formula & case & functional & remark & valence band maximum relative to the vacuum above [eV] & conduction band minimum relative to the vacuum above [eV] \\
\hline
5-layer stack of WS2 in AbA BcB CbC AcA CbC stacking & atomic planes listed from the bottom, A/B/C for anions and a/b/c for cations & optB86b-vdW & not checked against measurements & -5.349 & -4.241 \\